rev-vdW-DF2 predicts that A15 Ta3Ge (remark: doubtful: it includes the strain energy of another functional's geometry) has a formation energy of -0.14 eV per atom.
PBE gives Hf9Re4Fe (P6_3/mmc) a formation energy of -0.31 eV per atom.
PET-OMAD-S (machine-learned potential) predicts that In3As2Sb (I-4m2) has a formation energy of -0.14 eV per atom.
LAK predicts that Pd3Bi2S2 (R-3m) (remark: doubtful: it includes the strain energy of another functional's geometry) has a formation energy of -0.21 eV per atom.
AM05 predicts that Cu2Zn3O5 (Imm2) (remark: doubtful) has a formation energy of -0.98 eV per atom.
r²SCAN+rVV10 gives Mg7Ta (Fm-3m) (remark: doubtful: it includes the strain energy of another functional's geometry) a formation energy of 0.19 eV per atom.
r2SCAN predicts that Fe3CoNi2 (P4/mmm) (remark: doubtful: it includes the strain energy of another functional's geometry) has a formation energy of -0.06 eV per atom.
PBEsol predicts that FeZnTe2 (R3m) (remark: not the ground state) has a formation energy of 0.04 eV per atom.
TPSS gives Al3NSb2 (P3m1) (remark: doubtful: it includes the strain energy of another functional's geometry) a formation energy of 0.02 eV per atom.
PBE gives a two-dimensional crystal of WTeSe a formation energy of -0.28 eV per atom.
PBE predicts that Cr3Si-type V3Pt has a formation energy of -0.44 eV per atom.
PBE predicts that HgZnSeTe (Amm2) has a formation energy of -0.21 eV per atom.
LDA gives AgAuCu2Sn4 (P3m1) (remark: doubtful: it includes the strain energy of another functional's geometry) a formation energy of -0.06 eV per atom.
WC gives Hf3Ti4N7 (C2/m) a formation energy of -2.17 eV per atom.
PBEsol predicts that CaPbZr2O6 (P4/mmm) has a formation energy of -2.88 eV per atom.
PBE predicts that TiV3O8 (Immm) has a formation energy of -2.52 eV per atom.
PBE gives Pb8S2Se3Te3 (Pmm2) a formation energy of -0.47 eV per atom.
LDA gives ZrSnS4 (I-4) a formation energy of -0.83 eV per atom.
PW91 predicts that SrGeO3 (R32) (remark: doubtful: it includes the strain energy of another functional's geometry) has a formation energy of -2.11 eV per atom.
rSCAN predicts that a two-dimensional crystal of SnMoS2Se2 (remark: doubtful: it includes the strain energy of another functional's geometry) has a formation energy of -0.43 eV per atom.
LDA gives SiO2 (I4_1/amd) a formation energy of -3.06 eV per atom. Measurements on SiO2 (low-temperature quartz, P3121) find a formation enthalpy of -911.5 kJ/mol (298 K).
PBEsol gives W2VSi6 (C2/m) a formation energy of -0.43 eV per atom.
LDA predicts that GeTi2O6 (C222) (remark: doubtful: it includes the strain energy of another functional's geometry) has a formation energy of -2.75 eV per atom.
RPBE gives wurtzite ZnO a formation energy of -1.34 eV per atom. Experimentally, ZnO (P63mc) has a formation enthalpy of -348.3 kJ/mol, or -1.805 eV/atom (zincite, 298 K).
PBEsol gives InS (Fm-3m) a formation energy of -0.46 eV per atom. Experiment gives InS (Pnnm) a formation enthalpy of -33 kcal/mol, or -0.716 eV/atom (298 K).
PBE gives Nb2CN (C2/m) a formation energy of -0.83 eV per atom.
PBE+D3(BJ) predicts that Hf3ZrS3Se5 (P3m1) has a formation energy of -1.48 eV per atom.
LDA gives SnCd3Zn2O6 (P3m1) (remark: doubtful: it includes the strain energy of another functional's geometry) a formation energy of -1.16 eV per atom.
PBE gives Ta3VO10 (Amm2) (remark: doubtful: it includes the strain energy of another functional's geometry) a formation energy of -2.70 eV per atom.
r2SCAN gives Ge9Si (R3m) (remark: doubtful: it includes the strain energy of another functional's geometry) a formation energy of 0.02 eV per atom.
PBE gives BaCaSn2O6 (P4/mmm) a formation energy of -2.15 eV per atom.
PBE+D3 gives InAlSb2 (R3m) (remark: doubtful: it includes the strain energy of another functional's geometry) a formation energy of -0.12 eV per atom.